Simulation summary

Co1 Mn1 Ti2 (space group Fm-3m, cubic), neutral manganese-on-cobalt antisite, 32 atoms per supercell, pure elements as reference
functional: r2SCAN+rVV10
remark: doubtful: it includes the strain energy of another functional's geometry
formation energy: 0.43 eV

FeCoPt (space group P3m1)
functional: DFT-PBEsol
theoretical band gap: 0.00 eV

(11-20) Br1 P1 Ti2 surface (space group P-6m2, hexagonal), film thickness 5.1 Å
functional: DFT-PBE
work function: 4.31 eV

Cd3Hg2Te5 (space group I-4m2), (100) surface, 6.9 Å film
functional: PBE+D4
electron affinity: 3.69 eV

Al2 Co1 Ir1 (space group Fm-3m, cubic)
functional: DFT-PBEsol
lattice constant a: 5.838 Å
density: 10.18 g/cm³
mean distance to the nearest neighbour: 2.528 Å
shortest distance between two atoms: 2.528 Å

N5 Sc4 Y1 (space group C2/m, monoclinic), neutral nitrogen vacancy (next to 4 Sc and 2 Y), 50 atoms per supercell, pure elements as reference
functional: r2SCAN+D3(BJ)
remark: doubtful: it includes the strain energy of another functional's geometry
formation energy: 3.88 eV

(110) zinc-blende gallium antimonide surface (space group F-43m, cubic), film thickness 4.3 Å
functional: DFT-PBE
ionization potential: 4.64 eV
observed: ionisation energy = 4.79 eV (single crystal, (110) face, 1x1 surface)

Ga3AlPAs3 (space group Amm2), Cd substituting for Ga (next to 3 As and 1 P), 16.7% Cd
functional: DFT-PBE
lattice constant a: 4.043 Å
lattice constant b: 8.125 Å
lattice constant c: 11.46 Å
mean distance from the doped site to its 4 nearest neighbours: 2.571 Å
change in volume per atom: 2.549 %

Fe2 Pd1 Pt1 (space group Pmmm, orthorhombic)
functional: SevenNet-l3i5 (machine-learned potential)
shear modulus (Hill average): 48.61 GPa
Young's modulus (Hill average): 132.2 GPa
Poisson's ratio (Hill average): 0.360
longitudinal speed of sound in a polycrystal: 4.295 km/s
transverse speed of sound in a polycrystal: 2.009 km/s
elastic Debye temperature: 277.8 K

(010) As4 Ba3 Zn2 surface (space group C2/m, monoclinic), film thickness 4.5 Å
functional: PBE+D3(BJ)
ionization potential: 2.67 eV

Hf1 Se6 Ti1 Zr1 (space group R3, rhombohedral), 2D form, number of layers: 1
functional: rev-vdW-DF2
ionization potential: 5.56 eV

(110) Cd3 S1 Se2 surface (space group Cmc21, orthorhombic), film thickness 8.5 Å
functional: DFT-PBE
electron affinity: 4.32 eV

Al3GaSb4 (space group P-43m)
functional: revPBE
theoretical band gap: 0.44 eV

Mg4 O8 Si1 Sn1 (space group F-43m, cubic), phosphorus at the oxygen position (next to 1 Si), doped with 6.25% phosphorus
functional: DFT (r2SCAN)
net spin moment of the cell: 1 μB
largest spin moment on one atom: 0.373 μB

antiperovskite Ca3SnO (space group Pm-3m), P substituting for O, 1 in 7
functional: DFT-PBE
substitution energy: 4.91 eV

Al1 Au1 Ni2 Sb2 (space group R3m, rhombohedral)
functional: DFT-PBEsol
volume: 17.5 Å³ per atom

HfZrTiN3 (space group Imm2)
functional: DFT (r2SCAN)
density of states within about 0.2 eV of the Fermi level: 0.370 states/eV per atom

Ga3 La1 Pd2 (space group P6/mmm, hexagonal), neutral palladium-on-gallium antisite, 36-atom supercell
functional: DFT (r2SCAN)
density of states within about 0.4 eV of the Fermi level: 0.435 states/eV per atom

(100) ordered ZnSe0.2Te0.8 surface (space group I-4, tetragonal), film thickness 14.2 Å
functional: DFT-PBE
remark: doubtful: it includes the strain energy of another functional's geometry
surface energy: 0.50 J/m²

ordered GeSe0.75Te0.25 (space group Cmc21, orthorhombic), 2D form, 2-layer
functional: LAK
ionization potential: 4.20 eV

F4 Nb1 S2 Ta1 (space group P4/mmm, tetragonal), neutral niobium-on-tantalum antisite, 32 atoms per supercell, pure elements as reference
functional: PET-OMAD-S (machine-learned potential)
formation energy: -0.07 eV

Au1 Hf2 (space group I4/mmm, tetragonal), vanadium at the hafnium position, -0.75% (001) epitaxial strain, dopant fraction 1/18
functional: AM05
density of states within about 0.4 eV of the Fermi level: 0.564 states/eV per atom

Sc3Al2N5 (space group C2/m), (100) surface, 8.8 Å film
functional: DFT-PBEsol
electron affinity: 3.07 eV

Pt2Al3 (space group P-3m1), Sn substituting for Al (11-fold site), under -0.8% of biaxial strain in the (0001) plane, 1 in 27
functional: DFT (r2SCAN)
density of states within about 0.4 eV of the Fermi level: 0.164 states/eV per atom